[HSE06] Cu2BeSiTe4 in I-42m: theoretical band gap = 0.8 eV